Computed values

theta-aluminium oxide, V_{Al}, in its lowest form at each charge
functional: DD-r2SCAN
remark: the supercell may bias an open shell's anisotropy; not checked against measurements
linear strain dependence of the formation energy under in-plane biaxial tension on (001), defect charge -2, Fermi level pinned at the valence band edge: 220 meV/%
strain coefficient of the formation energy for uniaxial stress along [100], tension positive, charge state q = -2, E_F = VBM: -45 meV/%